Calculated properties

ZnO (zinc oxide), N interstitial, Cs geometry, charge q = 0 / r2SCAN meta-GGA / N-O bond distance at the defect site: 1.372 Å / total magnetic moment (spin contribution): 1 μB
bare NiAl(110) surface, N atom (bonded to O and Co, and to Ni and Al of the surface) of intact adsorbed Co(CO)3(NO), 1.08 nm⁻² coverage / r2SCAN+rVV10 / d_N-O: 1.41 Å / d_N-Co: 1.87 Å / bond length between adsorbate N and surface Ni: 1.87 Å / bond length between adsorbate N and surface Al: 1.90 Å / vertical distance above the highest heavy atom of the adsorbate-free surface: 1.2 Å
m-hafnium oxide, Sc–N complex (Sc_Hf–N_O), q = +1, 3-coordinate O site, point group C1 / RPBE at r2SCAN's lattice / N-O bond distance at the defect site: 1.406 Å
HfZrO₄ (HZO) (#7), N interstitial, orthorhombic (polar), (001) planes occupied alternately by Hf and Zr, defect charge 0, O site with CN = 3, C1 local symmetry / PBEsol at r2SCAN's lattice / N-O bond distance at the defect site: 1.345 Å
InGaZnO₄ (IGZO) (#10), N–Li complex (N_O–Li_Zn), Ga and Zn arranged in rows, defect of C1 symmetry in the +3 charge state / r2SCAN meta-GGA (remark: further local modes may be missing) / minimum N-O bond distance at the defect site: 1.329 Å / mean separation of the defect's lithium atom from 2 neighbouring oxygen atoms: 1.787 Å / total magnetic moment (spin contribution): 1 μB
alpha-quartz silica (#154), N–Mg complex (N_O–Mg_Si), q = +1, point group C1 / PBEsol at r2SCAN's lattice / N-O bond distance at the defect site: 1.270 Å
cubic indium oxide, N interstitial, q = +1, point group C1 / RPBE at r2SCAN's lattice / N-O bond distance at the defect site: 1.262 Å